CePtPO [P4/nmm] | LDA (VWN) | density of states within about 0.2 eV of the Fermi level 1.253 states/eV per atom
CaLaY2Te4 [P2/m] | BEEF-vdW | density of states within about 0.2 eV of the Fermi level 0.602 states/eV per atom